First-principles data

According to DFT-PBE, Cs2La2OSb2 (#44) has an enthalpy of formation of -1.07 eV per atom.

According to MACE-MPA-0 (machine-learned potential), GeSi3 (#12) has a mean atomic volume of 21.1 Å^3/atom.

At the DFT-r2SCAN level, IrRu3 (#25) shows an electronic DOS in a window of about ±0.2 eV centered on the Fermi energy of 0.764 states/eV per atom and an average vF of 6.142 10⁵ m/s.

According to DFT-PBE, Nb2Si6Ta (#21) has a mean atomic volume of 14.7 Å^3/atom.

At the DFT-HSE06 level, HfAuAl (F-43m) shows a calculated smallest direct gap of 1.120 eV.

According to PW91, InGaAl2P4 (P3m1) (+3% biaxial strain in the (0001) plane) has a lowest zone-centre optic mode frequency (negative when imaginary) of 57.61 cm-1.

At the DFT-PBE level, Hg2TeS (R-3m) shows an enthalpy of formation of -0.29 eV per atom.

According to SevenNet-l3i5 (machine-learned potential), TiSiO4 (P63mc) has a lowest zone-centre optic mode frequency (negative when imaginary) of 16.19 cm-1.

According to PET-MAD-S 1.6 (machine-learned potential), TiWAl6 (P4/mmm) has a VRH shear modulus G of 90.12 GPa, an isotropic Young's modulus in the Voigt–Reuss–Hill (VRH) scheme of 216.8 GPa, a C11 of 203.5 GPa, a C12 of 122.8 GPa, a C13 of 41.26 GPa and a C33 of 276.9 GPa.

At the PBE+D3(BJ) level, 1T-PtSe2 (#164) shows a total density of states (TDOS) at EF of 0.255 states/eV per atom, an average vF of 4.037 10⁵ m/s, a VRH shear modulus G of 44.46 GPa, an isotropic Young's modulus in the Voigt–Reuss–Hill (VRH) scheme of 110.4 GPa, a C11 of 193.5 GPa and a C12 of 61.72 GPa.

According to DFT-PBE, a two-dimensional structure of ReS4V has an electron affinity (EA) of 4.48 eV.

According to PET-OMat-S+D3(BJ) (machine-learned potential), Sb2Se3Y4 (#215) has a mean atomic volume of 35.2 Å^3/atom.